Calculated properties

formula, symmetry, system, theory, result, experiment
Ta3WCo8, R3m, spins ferromagnetic, PBEsol, length of lattice vector a 4.688 angstrom; c 22.96 angstrom; ρ_calc 13.65 g/cc; mean nearest-neighbour (NN) spacing 2.457 angstrom, -
Y2Sc6SbAs7, Imm2, -, r2SCAN, length of lattice vector a 7.976 angstrom; b-axis lattice constant 11.23 angstrom; c 7.952 angstrom; ρ_calc 5.101 g/cc; mean nearest-neighbour (NN) spacing 2.758 angstrom, -
Ca4HfPtO8, P2/m, -1.5% (010) biaxial strain, r2SCAN, length of lattice vector a 5.642 angstrom; b-axis lattice constant 3.272 angstrom; c 9.547 angstrom; ρ_calc 6.235 g/cc; mean nearest-neighbour (NN) spacing 2.133 angstrom; minimum first-shell coordination distance d_min of Hf 2.039 angstrom, -
CaCoIn, Pnma, 1 GPa, r2SCAN, length of lattice vector a 7.171 angstrom; b-axis lattice constant 4.274 angstrom; c 7.967 angstrom; ρ_calc 5.817 g/cc; mean nearest-neighbour (NN) spacing 2.764 angstrom; minimum first-shell coordination distance d_min of Ca 2.998 angstrom, -
C6H8N8S8, C2/m, at 3 GPa, rVV10, length of lattice vector a 14.78 angstrom; b-axis lattice constant 10.64 angstrom; c 4.760 angstrom; ρ_calc 2.056 g/cc; mean nearest-neighbour (NN) spacing 1.357 angstrom, -
Hf4C3O, Cmmm, -, r2SCAN, length of lattice vector a 6.540 angstrom; b-axis lattice constant 9.196 angstrom; c 3.254 angstrom; ρ_calc 13.00 g/cc; mean nearest-neighbour (NN) spacing 2.276 angstrom, -
Mg3BN3 (magnesium boron nitride), P4/mmm, -2% (001) biaxial strain, HSE06, length of lattice vector a 3.015 angstrom; c 7.919 angstrom; ρ_calc 2.901 g/cc; mean nearest-neighbour (NN) spacing 1.747 angstrom; minimum first-shell coordination distance d_min of N 1.336 angstrom; longest N bond length in the first coordination shell 2.132 angstrom, "Mg3BN3 (hexagonal, Mg3BN3(I), low-pressure phase, P63/mmc): density 2.39 g/cm³"
Pb3SnSeTe2S, Pmm2, "46% unlike-species pairs, Pmm2 ordering", HSE06, length of lattice vector a 4.400 angstrom; b-axis lattice constant 6.318 angstrom; c 8.856 angstrom; ρ_calc 7.464 g/cc; mean nearest-neighbour (NN) spacing 3.042 angstrom, -